crystal & symmetry & system & theory & remark & result \\
\hline
AuRh3La2Sb4 & C222 & Ca substitutional on La, substituted fraction x = 1/6 & WC & doubtful: it includes the strain energy of another functional's geometry & substitution energy 1.01 eV \\
Al5Zn2Zr & P-1 & - & BEEF-vdW & - & density of states within about 0.4 eV of the Fermi level 0.313 states/eV per atom \\